Computed values

Q: What does vdW-DF give for CuSnO2 (space group P4mm)?
A: The density of states within about 0.2 eV of the Fermi level is 0.463 states/eV per atom and the mean Fermi velocity is 3.161 10⁵ m/s.

Q: What does WC give for a slab cut parallel to the (110) plane of RuRhAl2 (t ≈ 10 Å, outermost Al atoms replaced with Ge)?
A: The density of states within about 0.2 eV of the Fermi level is 0.460 states/eV per atom.

Q: What does rVV10 give for a (010)-oriented IrPd2NiGe2 surface (space group P2_1/m) (5.7 Å slab)?
A: The density of states within about 0.2 eV of the Fermi level is 0.579 states/eV per atom.

Task: estimate the PBE result for a (10-10)-oriented SnGe surface (space group P-3m1) (11.1 Å film with H-terminated surfaces) (remark: doubtful).
Answer: density of states within about 0.2 eV of the Fermi level 0.049 states/eV per atom